At the GGA-PBEsol level, HfNbN2 (P2/m) shows an average DOS within approximately ±0.4 eV of the Fermi level of 0.419 states/eV per atom and a ΔE relative to the C2/m configuration of 46.39 meV per atom.
At the PBE0 level, Zn6SSe5 (No. 8) shows a calculated bandgap of 3.1 eV.
According to PET-OMat-S+D3(BJ) (machine-learned potential), a 2D slab of Bi2Te2Se (ε_biax = -2% in plane) (remark: without LO-TO splitting) has a highest-frequency Γ mode without LO–TO splitting of 178 cm^-1.
At the GGA-PBEsol level, Ta3W2Pt5 (No. 123) shows a mass density of 20.09 g/cm³, a nearest-neighbor distance averaged over all atoms of 2.763 Å, a lattice parameter a of 2.763 Å, a unit-cell parameter c of 20.42 Å and an average distance from the Pt site to its 12 nearest neighbors of 2.805 Å.